bare W(110) surface, ordered monolayer of the phosphonic acid C8H19O3P (R-PO(OH)2 → RPO3H* + ½ H2, R = octyl), areal density 4.04 nm⁻², 2-molecule supercell / r2SCAN+rVV10 on rev-vdW-DF2 geometries (remark: this kind of calculation missed its lab check; such changes were mostly too negative) / WF shift vs. uncoated substrate: -3.03 eV
bare monoclinic ZrO<sub>2</sub>(-111) substrate, ordered monolayer of the carboxylic acid C3H6O2 (R-COOH → RCOO* + H*, R = ethyl, H* on a surface anion), areal density 4.51 nm⁻², 2-molecule supercell / optB88-vdW on rev-vdW-DF2 geometries (remark: this kind of calculation missed its lab check; such changes were mostly too negative) / ΔΦ (vacuum level shift, no band bending): -0.90 eV